Computed values

crystal	case	method	remark	average static dielectric constant	static κ along the a axis	total (electronic + ionic) dielectric constant along b	static dielectric constant along c
anatase-phase TiO2 with 2 Ti replaced by Y and 2 O replaced by F in a cell of 8 formula units	space group P-1, lowest-energy configuration sampled, fully relaxed at zero pressure, a ≤ b in the parent anatase frame, single domain, strain held fixed, 0 K	r2SCAN+rVV10 with PBEsol's Born charges and ε∞	this method missed its lab check; the anatase cell is partly reconstructed	39.1	35.8	55.3	26.2